Calculated properties

When HfZr2TiO8 (C222) (+3% biaxial strain in the (010) plane) is calculated with evGW@r2SCAN, the calculated smallest direct gap is 5.480 eV.

When Li2Ba7Pb2P12O40 (P-1) is calculated with DFT (PBEsol), the calculated smallest direct gap is 4.710 eV.